First-principles data

| compound | symmetry | theory | number of electrons in occupied 4s states per Ge atom | DOS-weighted average of E − E_F over occupied Ge 4s states [eV] | number of electrons in occupied 4p states per Ge atom | DOS-weighted average of E − E_F over occupied Ge 4p states [eV] |
|---|---|---|---|---|---|---|
| Y3In4Ge | I4/mcm | DFT-r2SCAN | 1.4 | -8.09 | 2.8 | -1.84 |